Computed values

N on O's site near the interface of amorphous SiO2 on amorphous InGaZnO4, 1.3 Å into the amorphous InGaZnO4 from interface 1, at a site bonded to 1 Ga + 2 In; HISS (remark: one site in one model; a metastable level in HSE06; includes a wider rearrangement of the stack; a lower state of another sort isn't counted; not converged with the cell's size; an unsure charge correction; the same calculation in HSE06 missed its lab check); trap energy E_T − E_V for the +5/+4 transition, with respect to the a-InGaZnO₄ valence band 2.42 eV
HfO₂:Y (Pca2₁, 12.5% cation-site substitution, 3.12% of O sites vacant for charge balance), (111) film, biaxial strain ε = -2%, one quasi-random cation arrangement in a Hf₂₈Y₄O₆₂ cell; r2SCAN+rVV10; volumetric mass density 9.905 g/cc; effective polar phonon frequency 304 cm-1
a-HfAl₂O₅, one Kr atom, site of lowest insertion energy in one supercell, nearest atom of the unperturbed glass 0.72 Å from its center, tightest contact Kr–O 2.63 Å; r2SCAN on r2SCAN+rVV10 geometries (remark: not checked against measurements; a learned potential made the glass; bonds of the glass change; counted from a lower form of the glass); dissolution energy (referenced to the free gas, negative if favorable) 2.96 eV
one Cd atom on free-standing monolayer 1H-WS2 with a vacancy of one W and three of its S neighbours (cut from the upper face), at the transition state for passing through; r2SCAN+rVV10; signed height from the midplane of the layer, positive above -0.61 Å; Bader charge of Cd 0.57 e; Hirshfeld atomic spin moment, Cd 0.00 μB; total spin moment M_tot 0.0 μB; shortest cadmium–sulfur distance 2.43 Å; shortest cadmium–tungsten distance 2.87 Å
anatase-phase TiO₂/GeO₂ superlattice with (001) interfaces, 5/1 cation-plane stacking, zero stress, I4̄m2, ideal anatase axes a ≤ b; LDA (remark: not checked against measurements); a-axis length 3.714 Å; cell parameter along the b axis 3.714 Å; unit cell parameter c 9.547 Å; V/f.u. 32.92 Å3
c-In₂O₃, In vacancy adjacent to N replacing O, In site with O coordination number 6 and average bond distance 2.19 Å, supercell moment 1 μB for charge +3, 0 μB for charge +2; r²SCAN (remark: it has rearranged away from the named sites; one charge is never the lowest (negative U); the same atoms are lower as another defect; one charge would lose its carrier to a band; the host also self-traps holes; such energies were too low in their lab check); E_opt (vertical), hole photoionization to the valence band from charge +3 0.33 eV
a-TiSi₂O₆, one Xe atom, site of lowest insertion energy in one supercell, nearest atom of the unperturbed glass 3.24 Å from its center, tightest contact Xe–O 3.39 Å; PBE0-D3(BJ) on r2SCAN+rVV10 geometries (remark: not checked against measurements; a learned potential made the glass; bonds of the glass change); dissolution energy (referenced to the free gas, negative if favorable) -0.23 eV
bare tetragonal SrTiO3(001), SrO-ended, ordered monolayer of the thiol C18H38S (R-SH → RS* + H*, R = octadecyl, H* on a surface anion), 3.3 molecules per nm², 1 per cell; rev-vdW-DF2 (remark: this kind of calculation missed its lab check; such changes were mostly too negative); vacuum level shift ΔE_vac on coating, excluding band bending 2.40 eV